r²SCAN predicts that Ca2InO(OH)3 (P-3m1) has a net magnetization of 0.00 μ_B/atom.

r²SCAN predicts that CoRuSi2 (R3) has a net magnetization of 0.25 μ_B/atom.

r²SCAN gives potassium dithioferrate (KFeS2) (C2/c) a net magnetization of 0.00 μ_B/atom.

HSE06 gives chalcopyrite BeCN2 a net magnetization of 0.00 μ_B/atom.

r²SCAN predicts that orthorhombic bismuth metasilicate (Cmc21) has a net magnetization of 0.00 μ_B/atom.

PBEsol gives CuAg2Zn3 (P4/mmm) a net magnetization of 0.00 μ_B/atom.

r²SCAN gives NaBe2Bi2 (I4/mmm) a net magnetization of 0.00 μ_B/atom.

rev-vdW-DF2 gives LiPt2 (R-3m) a net magnetization of 0.00 μ_B/atom.

r²SCAN gives ordered ScZr0.5Ti0.5N2 (R-3m) a net magnetization of 0.00 μ_B/atom.

r²SCAN gives AgBSe2 (I-42d) a net magnetization of 0.00 μ_B/atom.

r²SCAN gives TaCuSi (Pnma) a net magnetization of 0.00 μ_B/atom.

r²SCAN predicts that Be3Al2SiS8 (P-4) has a net magnetization of 0.00 μ_B/atom.

r²SCAN predicts that sodium ditungstate (Na2W2O7) (Cmc21) has a net magnetization of 0.00 μ_B/atom.

r²SCAN gives sodium orthoborate (Na3BO3) (P63/m) a net magnetization of 0.00 μ_B/atom.

r²SCAN gives OsTc7N4 (P63/mmc) a net magnetization of 0.00 μ_B/atom.

r²SCAN predicts that LiCu2TaS4 (P-42m) has a net magnetization of 0.00 μ_B/atom.

HSE06 predicts that Cs4B6Bi5Sb6 (F23) has a net magnetization of 0.00 μ_B/atom.

r²SCAN predicts that FeCo2Ni (P4/mmm) has a net magnetization of 1.77 μ_B/atom.

r2SCAN+rVV10 gives VReN4H4 (Pmma) a net magnetization of 0.00 μ_B/atom.

r2SCAN+rVV10 gives α-zirconium molybdate a net magnetization of 0.00 μ_B/atom.

vdW-DF-cx gives YSe2 (P4/nmm) a net magnetization of 0.00 μ_B/atom.

r2SCAN+rVV10 gives HgGa2Te2 (P-6m2) a net magnetization of 0.00 μ_B/atom.

r²SCAN predicts that LiZnTiVN4 (I-4) has a net magnetization of 0.00 μ_B/atom.

r²SCAN gives Cr3Tc2C4 (R3m) a net magnetization of 0.00 μ_B/atom.

r²SCAN predicts that ScTi4N5 (C2/m) has a net magnetization of 0.00 μ_B/atom.

r²SCAN predicts that Be2VBO6 (C2) has a net magnetization of 0.00 μ_B/atom.

r²SCAN gives NaPtRhO4 (Imma) a net magnetization of 0.00 μ_B/atom.

r²SCAN predicts that CuAl2AsSe2 (I-4m2) has a net magnetization of 0.00 μ_B/atom.

r2SCAN+U gives Ti2VO6 (P42/mnm) a net magnetization of 0.00 μ_B/atom.

r²SCAN gives Li3MgPd4Be16 (P-43m) a net magnetization of 0.00 μ_B/atom.

r²SCAN predicts that Fe6GaSi (R-3m) has a net magnetization of 1.80 μ_B/atom.

HSE06+D3 gives AlBS3 (Cmc21) a net magnetization of 0.00 μ_B/atom.